At the optB88-vdW//r2SCAN+rVV10 level, the reaction HfCp(NMe2)3 → Hf(C5H5)(NMe2)2* + NMe2* (HfCp(NMe2)3 = (cyclopentadienyl)tris(dimethylamido)hafnium) at a full inhibitor layer of benzaldehyde (bound by benzaldehyde → C7H5O* + ½ H2; 2.5 per nm²) on Ru (0001), bare (1.57 nm² periodic slab model) (remark: not checked against measurements; the inhibitors move aside, over an unknown barrier) shows a ΔE, separated reactants → adsorbed products of 0.97 eV.
At the RPBE//rev-vdW-DF2 level, the bond-breaking step HCOOH* → COOH* + H* on chlorine-precovered molybdenum (110), 8.9 Cl nm⁻² (periodic surface cell of 1.12 square nanometres) (remark: not checked against measurements; the layer rearranges into a higher form than its reference, and a lower one may exist) shows a surface reaction energy ΔE, each adsorbate in its own cell of 1.34 eV.